Computed values

Ga5Hf3 in Cmcm, orthorhombic by r2SCAN meta-GGA => electronic density of states at the Fermi level N(E_F) 0.34 per eV per atom
Sr2Al2Si in C2/m by r2SCAN meta-GGA => electronic density of states at the Fermi level N(E_F) 0.27 per eV per atom
PtCo5Mn6 in Immm, orthorhombic by r2SCAN meta-GGA => electronic density of states at the Fermi level N(E_F) 0.74 per eV per atom
Y3CSe in C2/c, monoclinic by r2SCAN meta-GGA => electronic density of states at the Fermi level N(E_F) 0.40 per eV per atom
Al4AgPdSr2 in Amm2, orthorhombic by r2SCAN meta-GGA => electronic density of states at the Fermi level N(E_F) 0.42 per eV per atom
FeMnB3 in Cmcm, orthorhombic by r2SCAN meta-GGA => electronic density of states at the Fermi level N(E_F) 0.25 per eV per atom
Ga3PtNi12 in P4/mmm, tetragonal by r2SCAN meta-GGA => electronic density of states at the Fermi level N(E_F) 0.82 per eV per atom
GaPd2Sr3 in Pnma, orthorhombic by r2SCAN meta-GGA => electronic density of states at the Fermi level N(E_F) 0.63 per eV per atom
Cu2V3W(PO4)6 in P1 by r2SCAN+U => electronic density of states at the Fermi level N(E_F) 0.29 per eV per atom
Ru2MoMg in Fm-3m, cubic by r2SCAN meta-GGA => electronic density of states at the Fermi level N(E_F) 0.16 per eV per atom
AuPd3Sc4 in R-3m, rhombohedral by r2SCAN meta-GGA => electronic density of states at the Fermi level N(E_F) 0.62 per eV per atom
GaNi6La12 in Im-3, cubic by r2SCAN meta-GGA => electronic density of states at the Fermi level N(E_F) 0.96 per eV per atom